DFT results

Calculations on an O atom (bonded to 3 Ga at 1.86 to 1.88 Å) in a-InGaZnO4 obtained at a quenching rate of 3 K ps⁻¹ (pristine, quenched model 3) with r²SCAN (remark: such values missed their lab check; a learned potential made the glass) yield a quadrupole coupling C_Q of ¹⁷O of 6.35 MHz and a field-gradient asymmetry η of 0.17.